Calculated properties

1. NV defect (q = −1) in (−0.7, +2, +0.5)%-strained diamond with one Si in a side position and another in a back position: VASP (PBE) zero-field splitting D 2831 MHz, rhombic ZFS parameter 479 MHz, a_iso(¹³C) at C1 148 MHz